[DFT-PBEsol] rhombohedral Sr-Mg-Sc-Au compound SrMg₂ScAu₄ in R3̄m, neutral Sc-on-Au antisite defect (4-fold site), 32-atom cell, μi = μi(pure element): defect formation enthalpy ΔHf = 1.95 eV
[PET-OMAD-S (machine-learned potential)] hexagonal tungsten niobium sulfide (WNbS₄) in P6̄m2, neutral vacancy on the Nb sublattice, 24-atom cell, μi = μi(pure element) (remark: doubtful: it includes the strain energy of another functional's geometry): defect formation enthalpy ΔHf = 5.90 eV
[DFT-r2SCAN] Sc-Ru-Ag compound Sc₃RuAg₂, (110)-oriented film, ca. 9 Å thick, in the ordered crystal's own setting, outermost Ag sites occupied by Cu: work function Φ = 3.62 eV
[DFT-PBEsol] rhombohedral sodium silver thallium chloride (Na₂AgTlCl₆) in R3, Cd-for-Tl substitution, 1-in-4 replacement (remark: doubtful): net magnetic moment of the simulation cell (spin only) = 0.235 Bohr magnetons, maximum local spin moment = 0.031 Bohr magnetons